formula; case; theory; remark; result
OH-terminated amorphous SiO2 (4.1 OH nm⁻²); "band of the Si-O stretch of OH bonded to Mo and Si (mixed with the motion of the slab's own bonds; one mode per cell) at the reacting site before the step O-H* + O-MoCl4* → (O)2MoCl3* + HCl (earlier: MoCl5 binds at O-H and loses Cl as HCl), in-plane cell area of 1.5 nm²"; r²SCAN+rVV10; "such values missed their lab check in r2SCAN+rVV10; one small patch, and a learned potential made the glass; less sure, as it couples to atoms that were held"; harmonic frequency 833 cm⁻¹
Si(110) slab with H atoms on the remaining surface sites; band of the wag of SiH2 bonded to Cl and Ge (one mode per cell) at the reacting site before the step SiH2Cl* → SiH* + HCl(g) (at two bonded surface atoms (Ge-SiH2Cl and Ge-H)), in-plane cell area of 1.3 nm²; r²SCAN+rVV10; -; "harmonic frequency 802 cm⁻¹; harmonic frequency with H replaced by D 598 cm⁻¹"
β-Si3N4(0001) surface terminated with 6.0 NH2 and 6.0 NH per nm²; band of the antisymmetric N-H stretch of weakly hydrogen-bonded NH2 bonded to Si (one mode per cell) at the reacting site after the step N-H* + SiMe3Cl → N-SiMe2Cl* + CH4, in-plane cell area of 1.5 nm²; HSE06-D3(BJ); "such values missed their lab check in r2SCAN+rVV10; the product may have lower forms"; harmonic frequency 3629 cm⁻¹